First-principles data

r2SCAN+SOC predicts that the (10-10) facet of Al3RuSc2 (P63/mmc) (9.1 Å film) has an electron work function of 3.6 eV.
MS-B86bl gives PtRhSi (F-43m) a density of states N(E) averaged over approximately EF ± 0.4 eV of 0.321 states/eV per atom.
HISS predicts that the (100) facet of ordered AgGaS0.5Se1.5 (C2) (5.4 Å film) has an electron affinity of 4.1 eV.
HSE06 hybrid DFT gives gallium substituting for boron (GaB) in BNiRh2Y (P2/m) (1 in 6) a substitution energy E_sub of 1.9 eV.